{"compound": "monoclinic PtPdV6Si4", "space_group": "Pm, no. 6", "method": "HSE12s", "density of states within about 0.4 eV of the Fermi energy [states/eV per atom]": 0.418}